Computed values

Q: What does PBEsol give for Si: the Si(001) surface with 1 Cl, 1 P, 1 Si and 2 H added, structure 867bf5?
A: The energy from the start is -3.47 eV.